Calculations on K on Si's site in HfSiO4 (I41/amd) with r2SCAN yield a r_min(K–O), charge state q = +3 of 2.34 angstrom, an off-centre displacement of the K atom at charge +3 of 1.28 angstrom, a r_min(K–O), charge state q = +2 of 2.30 angstrom, an off-centre displacement of the K atom at charge +2 of 1.47 angstrom, a r_min(K–O), charge state q = +1 of 2.27 angstrom and an off-centre displacement of the K atom at charge +1 of 1.47 angstrom.
Calculations on K on Sn's site in Zn2SnO4 (P4122) with HSE06 (remark: this charge state isn't settled) yield a r_min(K–O), charge state q = 0 of 2.44 angstrom, an off-centre displacement of the K atom at charge 0 of 1.57 angstrom, a r_min(K–O), charge state q = -1 of 2.36 angstrom, an off-centre displacement of the K atom at charge -1 of 0.25 angstrom, a r_min(K–O), charge state q = -2 of 2.36 angstrom and an off-centre displacement of the K atom at charge -2 of 0.22 angstrom.